Calculated properties

DFT-LDA run on In3Al3PAs5 [Pm], Te_As center (site 3 of 5), 1 out of 10 (remark: doubtful: it includes the strain energy of another functional's geometry) finished: substitution energy E_sub = 0.77 eV